DFT results

At the the RPA on formation and cohesion (on PBEsol's orbitals) level, chalcopyrite CuGaTe2 shows an E_f (RPA) of -0.37 eV atom⁻¹ and a cohesive energy E_coh from ACFDT-RPA of 2.91 eV atom⁻¹. In experiments on it, the formation enthalpy is -168.2 kJ/mol and the cohesive energy is 3.239 eV per atom (heat of atomization).
According to the RPA on formation and cohesion (on r2SCAN's orbitals), KN2V (I-42d) has an E_f (RPA) of -0.68 eV atom⁻¹.